Task: estimate the r2SCAN + T-matrix and Boltzmann transport result for P on O's site in beta-Ga2O3 (space group C2/m) (threefold (two tetrahedral Ga neighbors) O site, charge -1, P relaxed off the site, no free-carrier scattering, 1e20 defects/cm³) (remark: this method missed its lab check on dopants that give free carriers).
Answer: mean inverse phonon lifetime at 1.5 THz from the defect mass difference alone 0.018 ns⁻¹, mean inverse phonon lifetime at 2 THz from the defect mass difference alone 0.065 ns⁻¹, mean inverse phonon lifetime at 3 THz from the defect mass difference alone 0.35 ns⁻¹, mean inverse phonon lifetime at 4 THz from the defect mass difference alone 1.4 ns⁻¹ and mean inverse phonon lifetime at 6 THz from the defect mass difference alone 14 ns⁻¹

Task: estimate the r2SCAN+rVV10 result for an S vacancy near the interface of a-HfO2 on ML MoS2 (1.5 Å into the monolayer MoS2 from interface 1, total charge 0, reaction: the S vacancy + H2 → 2 H on its cations) (remark: one path at one site in one model; a lower spin state wasn't relaxed; only H's modes are counted; not checked against measurements).
Answer: zero-point vibrational energy (ZPVE) correction to the forward barrier height, with H 0.007 eV, zero-point energy contribution to the forward reaction barrier for deuterium 0.005 eV, ΔE_ZPE,rev (H) -0.019 eV, zero-point energy correction to the reverse barrier for deuterium -0.013 eV, ΔE_ZPE (reaction, H) 0.026 eV and reaction-energy shift from zero-point motion for ²H 0.018 eV

Task: estimate the transition-state theory on ωB97M-V//r2SCAN+rVV10 result for the reaction Hf(MeCp)2Me2 → Hf(MeCp)2Me* + Me* (Hf(MeCp)2Me2 = dimethylbis(methylcyclopentadienyl)hafnium) on a-Al2O3 with a surface OH coverage of 7.2 per nm² (lateral cell area 2.22 nm², under 10 Pa of gas) (remark: r2SCAN+rVV10 missed its lab check on sticking probabilities; a lower path may exist; includes a surface proton's move; one patch of a glass that a learned potential made; the slab has a lower form; with estimated vibrations).
Answer: log10 of the first-order rate constant for reaction of the adsorbed species, in s⁻¹, at 250 °C 1.8

Q: What does transition-state theory on rev-vdW-DF2//r2SCAN+rVV10 give for the reaction N-H* + SiH2I2 → N-SiHI2* + H2 (first ligand exchange) on β-Si3N4(0001) with 6.0 NH2 and 6.0 NH per nm² (1.50 nm² cell) (remark: r2SCAN+rVV10 missed its lab check on barriers)?
A: The log10 of the pseudo-first-order rate constant (s⁻¹) for reaction of a free site with the gas at 1 Torr and 100 °C is -10.0, the log10 of the pseudo-first-order rate constant (s⁻¹) for reaction of a free site with the gas at 1 Torr and 200 °C is -7.9, the log10 of the pseudo-first-order rate constant (s⁻¹) for reaction of a free site with the gas at 1 Torr and 300 °C is -6.5, the log10 of the pseudo-first-order rate constant (s⁻¹) for reaction of a free site with the gas at 1 Torr and 400 °C is -5.6, the log10(k/s⁻¹) from the adsorbed state at 100 °C is -3.7 and the log10(k/s⁻¹) from the adsorbed state at 200 °C is -0.2.

Q: What does r2SCAN+rVV10 give for wurtzite AlN with B on 8.33% of the cation sites ((0001) film at -1% biaxial strain, one quasi-random Al44B4N48 cell, lowest unconstrained path found for polarization reversal in 48 formula units)?
A: The volume per cation at the transition state is 19.96 Å3, the c/a ratio at the saddle point is 1.656 and the theoretical E_g (at the transition state) is 4.70 eV.

Q: What does r2SCAN + T-matrix and Boltzmann transport give for a La-on-B substitution in zinc-blende boron phosphide (space group F-43m) (neutral, La relaxed off-center, defect concentration 1 × 10²⁰ cm⁻³) (remark: this method missed its lab check; rough, as an atom is too loosely held to be harmonic)?
A: The average rate of phonon scattering by defects at 1.5 THz from bond-stiffness changes alone is 2.1 ns⁻¹, the average rate of phonon scattering by defects at 2 THz from bond-stiffness changes alone is 190 ns⁻¹, the average rate of phonon scattering by defects at 3 THz from bond-stiffness changes alone is 200 ns⁻¹, the average rate of phonon scattering by defects at 4 THz from bond-stiffness changes alone is 20 ns⁻¹, the average rate of phonon scattering by defects at 6 THz from bond-stiffness changes alone is 140 ns⁻¹ and the average rate of phonon scattering by defects at 8 THz from bond-stiffness changes alone is 150 ns⁻¹.

Q: What does PBE0-D3(BJ)//ωB97X-D3(BJ) give for the gas-phase dissociation SiF3(NEtMe) → SiF2(NEtMe) + F (remark: not checked against measurements)?
A: The BDE at 0 K is 6.71 eV.

Task: estimate the HSE06 result for interstitial O in ordered Hf0.5Zr0.5O2 (space group Pc) (polar orthorhombic phase, Hf and Zr in alternate (001) planes, charge -1, spin 1/2, about C1 symmetry, nucleus: Hf with 8 O at 2.05 to 2.33 Å, 4.32 Å from the atom with the most spin) (remark: this charge is never the stable one; the isotropic part lacks core polarization).
Answer: isotropic hyperfine coupling constant of ¹⁷⁷Hf 9.09 MHz and dipolar ¹⁷⁷Hf hyperfine coupling constant T (A∥ = a_iso + 2T) 3.81 MHz

Task: estimate the RPBE-D3(0) on r2SCAN+rVV10 geometries result for one Ar atom on free-standing graphene with a divacancy whose 4 rim atoms are replaced by N (remark: r2SCAN+rVV10 missed its lab check on the few such cases measured).
Answer: energy of physisorption (negative if energetically favourable) -0.098 eV

Q: What does r2SCAN+rVV10 give for a single Cu adatom on one layer of pseudomorphic Ir on Ru(0001) (remark: the added element's arrangement is assumed)?
A: The d(ad–Ir), shortest, most stable site is 2.50 angstrom, the Δz from the clean surface's topmost atom, at the most stable binding site is 1.94 angstrom, the q_Bader at the most stable adsorption site is 0.29 e, the size of the adatom's Hirshfeld spin moment at its lowest-energy binding site is 0.00 Bohr magnetons and the E(hcp) − E(fcc) is -0.006 eV.

Task: estimate the r2SCAN result for Pd on a lattice site in fcc copper (remark: the same calculation in PBEsol missed its lab check).
Answer: V_rel 4.1 Å3, slope of the defect formation energy versus biaxial strain in the (111) plane (tensile positive) -53 meV/% and strain derivative of the defect formation energy under uniaxial tension along [100] -7 meV/%

Task: estimate the B2GP-PLYP-D3(BJ)//ωB97X-D3(BJ) result for the gas-phase dissociative ionization e⁻ + MoO(acac)2 → Mo(acac)2⁺ + O + 2 e⁻ (acac: acetylacetonato) (remark: not checked against measurements).
Answer: thermochemical threshold at 0 K 12.13 eV